DFT results

At the r2SCAN level, Sc2SiTe in R-3m shows a mean atomic volume of 23.2 Å3/atom.